reaction Ti(Cp)* + H* → Ti* + CpH* on Si/Ti-terminated Ti5Si3(0001)
functional: r2SCAN+rVV10//rev-vdW-DF2
remark: the same calculation in rev-vdW-DF2 missed its lab check; run without spin, with rev-vdW-DF2's change with spin added; the program warned about an electronic state; the path's real top is probably higher; only an estimate, as no saddle converged
activation energy relative to the separately adsorbed reactants: 3.22 eV

ferroelectric orthorhombic HfO2, W_{Hf}, charge -1, spin 3/2, about C1 symmetry, nucleus: Hf with 7 O at 2.04 to 2.23 Å, 3.41 Å from the atom with the most spin
functional: HSE
remark: the electron may be partly the host's own
∫(ρ↑ − ρ↓) dV over the atom's Voronoi cell: 0.006 electrons
d-projected spin magnetization within the atom's PAW sphere: 0.005 electrons

tetragonal (P42/nmc) ZrO2 co-doped with 9.38 at.% Ga and 9.38 at.% V (cation basis), zero external stress, random alloy modelled by one Zr26Ga3V3O64 SQS
functional: r²SCAN
remark: the same calculation in r2SCAN+rVV10 missed its lab check; the polar phase is strongly distorted; the tetragonal cell is distorted, and is tetragonal only on average
ΔE vs. Pca2_1: -45.1 meV per formula unit

CH3CH2I* → CH2CH2I* + H* on Ru(0001) precovered with 1.3 dmbd nm⁻², 1.59 nm² cell, dmbd: 2,3-dimethylbutadiene
functional: harmonic transition-state theory on optB88-vdW//rev-vdW-DF2
remark: the same calculation in rev-vdW-DF2 missed its lab check on clean surfaces' barriers; may be too fast, as any rise to the separated fragments isn't counted; a reactant or product has no intact minimum; further bonds break past the saddle
log10(k_1/s⁻¹), forward step, T = 200 °C: 12.3
log10(k_1/s⁻¹), forward step, T = 300 °C: 12.4
log10(k_1/s⁻¹), forward step, T = 400 °C: 12.5

Hg-doped InP (F-43m, 6.1×10²⁰ cm⁻³, 3.12% of In sites substituted), regular array of uncharged dopant atoms, r2SCAN+rVV10-optimized cell of the undoped host, spin-orbit effects omitted
functional: LAK on r2SCAN geometries
remark: the same calculation in HSE06 missed its lab check
rigid-band blue shift of the absorption edge of the undoped host at the same hole density: 0.315 eV
conductivity effective mass of the undoped host with the same number of holes in the rigid-band model: 0.551 m_0
rigid-band unscreened plasma energy of the pristine host at equal hole density: 1.24 eV

amorphous Ga-Zn oxide (Ga:Zn = 2:1), Ga atom (neighbours O at 1.83, 1.85 and 1.95 Å; H at 1.52 Å; nearest metal Ga at 2.72 Å; 1.52 Å from the defect) at an O vacancy holding one H (charge -1; as H on metal; the missing O was bonded to 3 Ga; nearest metals Ga at 1.6 Å, Ga at 1.7 Å, Ga at 2.2 Å, Zn at 3.3 Å and Ga at 3.5 Å)
functional: HSE06 ΔSCF on r2SCAN geometries
remark: not checked against measurements; a learned potential made the glass; metals trap two of the electrons; without the cell's charged background, about 0.2 eV higher per unit of positive charge
Ga 2p XPS binding energy shift vs. the mean over Ga atoms in the defect-free film: -0.55 eV

monoclinic (P21/c) ZrO2 with La on 6.25% of the cation sites and W on 3.12% of the cation sites, stress-free, one quasi-random Zr29La2WO64 cell
functional: HSE06 on r2SCAN+rVV10 geometries
remark: not checked against measurements
highest occupied level relative to that of the polar Pca2_1 phase, aligned at the anions: -0.02 eV
conduction band edge relative to that of the polar Pca21 phase, with levels aligned at the anions: -0.06 eV

(10-10)-oriented β-Si3N4 covered by NH2 and NH species at respective areal densities of 4.5 and 4.5 per nm², etch step (*N)3Si(NH2) + HF(g) + HF(g) → (*N)3SiF + HF(g) + NH3(g) (HF replacing NH2, with a second HF as the proton's relay), periodic slab with a lateral area of 1.32 nm²
functional: RPBE//r2SCAN+rVV10
remark: not checked against measurements; a proton is already shared or passed in the adsorbed state
energy of co-adsorption of both molecules prior to reaction (exothermic negative): -1.27 eV

4H-SiC in P63mc, vanadium (V, which isn't a vacancy) on Si's site next to a vacancy of C, on the hexagonal site of C and the hexagonal site of Si, net spin 1 μB at charge +2 and 2 μB at charge +1, in a metastable form at charge +2
functional: DD-r2SCAN
remark: such values missed their lab check
Franck–Condon shift d_FC in charge state +2, from the geometry of charge state +1: 0.35 eV
Huang–Rhys factor for lattice relaxation after the charge-state change +1 → +2, evaluated in charge state +2: 6.2
effective mode energy in charge state +2, one-dimensional +2/+1 configuration coordinate: 47 meV
Franck–Condon shift d_FC in charge state +1, from the geometry of charge state +2: 0.36 eV
Huang–Rhys factor for lattice relaxation after the charge-state change +2 → +1, evaluated in charge state +1: 6.4
effective mode energy in charge state +1, one-dimensional +2/+1 configuration coordinate: 48 meV

pristine VN(100), recoil ejection of V from the surface, V atom 0.33 Å below the topmost atom, with 5 V-N bonds to the surface, 8.125 eV recoil along the outward surface normal, 0.67 nm² cell, 0 K, single trajectory
functional: r2SCAN molecular dynamics
instantaneous restoring force experienced by V at time 9.58 fs: 1.56 eV/Å
instantaneous restoring force experienced by V at time 20.09 fs: 1.98 eV/Å
instantaneous restoring force experienced by V at time 29.65 fs: 3.73 eV/Å
instantaneous restoring force experienced by V at time 43.39 fs: 3.32 eV/Å
instantaneous restoring force experienced by V at time 60.09 fs: 1.79 eV/Å
instantaneous restoring force experienced by V at time 82.55 fs: 0.84 eV/Å

amorphous InGaZnO4 with 6.9 OH per nm², band of the bend of CH bonded to two C and O (mixed with the umbrella of CH3 bonded to C; 2 modes per cell) at the reacting site after the step O-AlMe(OiPr)* + H2O → O-Al(OH)(OiPr)* + CH4 (earlier: AlMe2(OiPr) monomer binds at O-H and loses Me as CH4), 1.2 nm² cell
functional: r2SCAN+rVV10
remark: not checked against measurements; one small patch, and a learned potential made the glass; the product may have lower forms
absolute IR intensity A per cell (E-field perpendicular to the surface): 0.3 km/mol

bare GaN(10-10) surface, Ru atom (bonded to 9 C, and to Ga of the surface) of intact adsorbed RuCp2, adsorbed at a surface density of 1.01 × 10¹⁴ per cm²
functional: PBEsol ΔSCF on r2SCAN+rVV10 geometries
remark: not checked against measurements; partly dissociated, with a bond stretched by over 18%; less sure for a transition metal in a compound
core-level Ru 3d5/2 binding-energy shift (relative to Ru bonded to 10 C in gaseous RuCp2): -0.40 eV

In-Ga-Zn oxide (amorphous, 1:1:2 metal atomic ratio), O atom (bonded to 2 Ga and 1 Zn; 2.78 Å from the defect) at an O vacancy holding two H (charge 0; as two H on metals; the missing O was bonded to 1 Ga and 2 Zn; nearest metals Ga at 1.9 Å, Zn at 1.9 Å, Zn at 2.1 Å, Zn at 3.1 Å and Ga at 3.3 Å)
functional: r²SCAN
remark: not checked against measurements; a learned potential made the glass; with the core hole its sign may differ
O 1s binding energy shift without final-state effects, relative to the O average in the defect-free film: 0.21 eV
ΔE_B(O 1s, initial state) with respect to the same site in the defect-free cell: 0.03 eV

In-Ga-Zn oxide (amorphous, 1:1:4 metal atomic ratio), In atom (with a share of the trapped electrons; neighbours O at 2.07, 2.18, 2.41, 2.46 and 2.55 Å; nearest metal In at 2.94 Å; 3.82 Å from the defect) at interstitial H (charge -1; as a hydroxyl; nearest metals Zn at 2.5 Å, Zn at 2.5 Å, Zn at 2.5 Å, Zn at 2.8 Å and Ga at 3.2 Å)
functional: r²SCAN
remark: a learned potential made the glass; it may ionize in a larger cell; metals trap two of the electrons, and in HSE06 such forms are almost never as stable as charge +1
n_s(defect) − n_s(no defect) within the same atom's sphere: 0.14

alpha-As2Te3 in C2/m, Au on As's site, on the 4i site with 6 Te neighbours at a mean 2.87 Å
functional: HSE
remark: this charge state isn't settled
minimum Au–Te interatomic distance in charge state +2: 2.63 angstrom
off-center distance of the Au dopant, charge state +2: 0.19 angstrom
minimum Au–Te interatomic distance in charge state -2: 2.61 angstrom
off-center distance of the Au dopant, charge state -2: 1.41 angstrom

BaF2 in Fm-3m, fluorite-type structure, in shear on (001) along [110], other stresses relaxed
functional: r²SCAN
remark: not checked against measurements; approximate; only a few wavevectors were tested
ideal strength (true stress, limited by phonon instability): 4.83 GPa
γ_eng at first instability: 23.3 %

Al0.75Sc0.25N (wurtzite), Hf content 6.25% of cation sites, compensating cation vacancies 2.08% of cation sites, Al32Sc12Hf3N48 SQS (one configuration), (0001) film strained biaxially by +1%, homogeneous +P to -P or reverse switching through the layered hexagonal structure
functional: r2SCAN+rVV10
transition-state cell volume normalized per cation site: 21.04 Å^3
transition-state c/a ratio: 1.345
theoretical VBM–CBM gap (at the transition state): 1.97 eV

Al(N(CH3)2)2(dmap) adsorbed on Al/Cu-terminated η2-CuAl(001) (axes b < c < a), dmap: 1-dimethylamino-2-propoxide
functional: optB88-vdW//rev-vdW-DF2
remark: the same calculation in rev-vdW-DF2 missed its lab check on binding energies
harmonic Gibbs free energy of adsorption at 10 Pa and 200 °C: -1.62 eV
harmonic Gibbs free energy of adsorption at 10 Pa and 300 °C: -1.26 eV
harmonic Gibbs free energy of adsorption at 10 Pa and 400 °C: -0.90 eV

hydroxylated bixbyite Y2O3(111), with 3.1 bridging OH per nm², reaction O-H* + Y(MeCp)3 → O-Y(MeCp)2* + MeCpH (first ligand exchange), 1.94 nm² cell
functional: rev-vdW-DF2//r2SCAN+rVV10
remark: r2SCAN+rVV10 missed its lab check on barriers; a higher saddle may lie on the way; the path ends above the lowest product, and the step's own rise may be far lower
max(E_j − E_i) over all states i and later states j of the reaction path, including the desorbed state: 1.19 eV

clean Ir(111), ordered monolayer of the carboxylic acid C13H26O2 (R-COOH → RCOO* + ½ H2, R = dodecyl), 5.24 molecules/nm², 1 per cell
functional: optB88-vdW on rev-vdW-DF2 geometries
remark: not checked against measurements; noisy by about 0.05 eV
work function of the bare surface: 5.77 eV

α-cristobalite SiO2(101) with an F coverage of 4.9 nm⁻², ligand transfer F* + AlH(CH3)2 → H* + AlF(CH3)2, which hands H to a top Si atom (originally bonded to 3 O and 1 F), lateral cell area of 1.63 nm²
functional: ωB97M-V//r2SCAN+rVV10
remark: not checked against measurements
reactant adsorption energy before reaction (negative means binding): -0.53 eV
reaction energy from the separated reactants to the separated products: -0.51 eV
ΔE from separated reactants to adsorbed products, prior to desorption: -1.11 eV
desorption energy of the gaseous reaction product: 0.60 eV

gaseous BCl2(NC4H8), name: dichloro(pyrrolidino)borane
functional: ωB97M-V//ωB97X-D3(BJ)
N 2p contribution to the hole orbital after ionisation without geometry relaxation: 58 %
H 1s contribution to the hole orbital after ionisation without geometry relaxation: 16 %
Cl 3p contribution to the hole orbital after ionisation without geometry relaxation: 13 %
C 2p contribution to the hole orbital after ionisation without geometry relaxation: 7 %
B 2p contribution to the hole orbital after ionisation without geometry relaxation: 4 %
rms radius of the hole orbital for vertical ionization: 1.7 angstrom

zirconium nitride (ZrN) in Fm-3m, randomly distributed substitutional B on N sites, concentration 24% on the nitrogen sublattice, 12.0 per 100 sites overall
functional: r2SCAN on PBEsol geometries
Fermi-level DOS per atom: 0.27 states/(eV atom)

bixbyite In2O3 in Ia-3, Sn on In's site next to a vacancy of O, on the In site with 6 O neighbours at a mean 2.19 Å, net spin 0 μB at charge +3 and 1 μB at charge +2
functional: HISS
remark: one charge is never the lowest (negative U); the pair isn't bound at some charges; this method missed its lab check
(+3/+2) level relative to the valence band maximum: 2.91 eV
(+3/+2) level's depth below the conduction band minimum: 0.63 eV

an α-In2Se3-type monolayer of In2S2Se (S-In-S-In-Se from the bottom), the polar form is the one with its fourfold metal below, in a form with sixfold metals and the middle anion centred (AbCaB), on the polar form's lattice
functional: HSE06 on r2SCAN+rVV10 geometries
remark: not checked against measurements
relative energy (polar phase set to zero): 207.86 meV per 5-atom cell

gaseous PMe2(SiMe3), name: dimethyl(trimethylsilyl)phosphine
functional: binary-encounter-Bethe (BEB) theory on Hartree-Fock orbitals with an ωB97M-V threshold
remark: not checked against measurements
electron energy at the peak of the ionisation cross section: 68 eV

α-Al2O3 in R-3c, Ca on Al's site next to interstitial Cu, charge +2, spin 1, about C1 symmetry, nucleus: O with 1 Cu at 1.87 Å, 3 Al at 1.88 to 2.10 Å and 1 Ca at 2.33 Å, 1.87 Å from the atom with the most spin
functional: DD-PBE0 on HSE06 geometries
¹⁷O isotropic hyperfine coupling constant: -20.1 MHz
¹⁷O anisotropic hfi parameter (A∥ − a)/2: -17.7 MHz
electric quadrupole interaction constant eQV_zz/h of O-17: -3.92 MHz
∫(ρ↑ − ρ↓) dV over the atom's Voronoi cell: 0.187 electrons

gas-phase ion-pair formation e⁻ + TePhCl → TeCl⁻ + Ph⁺ + e⁻
functional: ωB97M-V//ωB97X-D3(BJ)
remark: not checked against measurements
thermochemical threshold at 0 K: 8.46 eV

aqueous conversion of [InI2(H2O)4]⁺ (distorted octahedral, singlet) to [InI2(H2O)5]⁺ (pentagonal bipyramidal, singlet), balanced with H2O(l)
functional: r2SCAN-D4/SMD//B3LYP-D4 with no outer waters
remark: not checked against measurements
change in standard Gibbs free energy at 25 °C: 24.5 kJ/mol

ordered Hf0.5Zr0.5O2 in Pc, (F_{O}–F_{O}) defect complex, polar o-phase, (001)-layered Hf/Zr superlattice, q = +1, spin-1/2, sites: O with 1 Hf + 2 Zr at 2.11 Å on average, and O with 2 Hf + 1 Zr at 2.11 Å on average, ~C1 local symmetry
functional: PBEsol on HSE06 geometries
remark: this charge is never the stable one
net unpaired spin on all fluorine atoms combined: 0.03 electrons
net unpaired spin on all hafnium atoms combined: 0.13 electrons
net unpaired spin on all oxygen atoms combined: 0.28 electrons
net unpaired spin on all zirconium atoms combined: 0.56 electrons

gas-phase protolysis SiH(N(CH3)2)3 + HI → SiI(N(CH3)2)3 + H2
functional: ωB97M-V//ωB97X-D3(BJ)
enthalpy change of the reaction at 298 K: -90.1 kJ/mol
reaction Gibbs energy Δ_rG at 100 °C and 1 bar: -81.0 kJ/mol
reaction Gibbs energy Δ_rG at 200 °C and 1 bar: -78.6 kJ/mol
reaction Gibbs energy Δ_rG at 300 °C and 1 bar: -76.4 kJ/mol
reaction Gibbs energy Δ_rG at 400 °C and 1 bar: -74.4 kJ/mol

aqueous oxidation of the Si-Ge bond of SiH-Ge at a corner of a ten-atom cage cut from silicon and capped with H, as on a (111) face, with Si elsewhere (a cluster model of SiGe) by peracetic acid, concerted oxidation with 3 additional explicit waters, etchant concentration 1 mol L⁻¹
functional: ωB97M-V/SMD//B3LYP-D4
remark: this method missed its lab check; the change with temperature is unreliable; ωB97M-V's barriers for Ge and SiGe are far above those from measured etch rates
Gibbs free energy barrier at 80 °C (largest rise from the reactants or any preceding minimum): 130.8 kJ/mol
log₁₀(k_TST/s⁻¹) per bond (80 °C, [etchant] = 1 M): -6.5